First-principles data

TlBi2NiO6 [R3] / r²SCAN+U / enthalpy of formation -1.08 eV/atom